Crystal, Symmetry, Case, Functional, Remark, Result
Nb3Au, "Pm-3n, #223", "substitutional Pt impurity at the Nb site, 1 out of 24", hybrid DFT (HSE06), -, N(E) within ~0.4 eV of EF 0.788 states/eV per atom
FeAuZn, "P4/nmm, #129", "substitutional Mo impurity at the Fe site, 1 out of 8", vdW-DF-cx, doubtful, N(E) within ~0.4 eV of EF 0.629 states/eV per atom; degree of spin polarisation around EF -16.23 %; net spin magnetisation per cell 14.14 Bohr magnetons; maximum spin magnetic moment on a single atom 2.336 Bohr magnetons
V2NiAu, "P4/mmm, #123", -, DFT-LDA, -, N(E) within ~0.4 eV of EF 1.066 states/eV per atom
AlCoNiAg, "Pmmm, #47", -, DFT (PBEsol), -, N(E) within ~0.4 eV of EF 0.930 states/eV per atom; degree of spin polarisation around EF -53.42 %; maximum spin magnetic moment on a single atom 0.902 Bohr magnetons
fluorite-type PtSn2, -, "substitutional Ga impurity at the Pt site, 1 out of 8", rev-vdW-DF2, doubtful, N(E) within ~0.4 eV of EF 0.451 states/eV per atom
ScIr2Ga4, R-3m, "Si substituting for Ga (10-fold site), 1 in 16", mBEEF, -, N(E) within ~0.4 eV of EF 0.415 states/eV per atom
Ti4Nb3, "P2_1/m, #11", -, AM05, -, N(E) within ~0.4 eV of EF 1.556 states/eV per atom
Hf5ZrTi2N4, P1, -, r2SCAN+D3(BJ), -, N(E) within ~0.4 eV of EF 0.421 states/eV per atom
kingstonite (Rh3S4), "C2/m, #12", "neutral antisite Rh on the S sublattice (site 2 of 4), 42 atoms per supercell", HISS, -, N(E) within ~0.4 eV of EF 0.183 states/eV per atom
Ti3Ru, "Cmcm, #63", "substitutional Ni impurity at the Ru site, 1 out of 8", BEEF-vdW, -, N(E) within ~0.4 eV of EF 1.107 states/eV per atom
HfSnS3Te, "Cm, #8", "neutral S monovacancy (site 6 of 6), 24 atoms per supercell", rVV10, -, N(E) within ~0.4 eV of EF 0.401 states/eV per atom
PdAg2, "Pnma, #62", "neutral Ag monovacancy (site 2 of 2), 36 atoms per supercell", DFT (r2SCAN), -, N(E) within ~0.4 eV of EF 0.337 states/eV per atom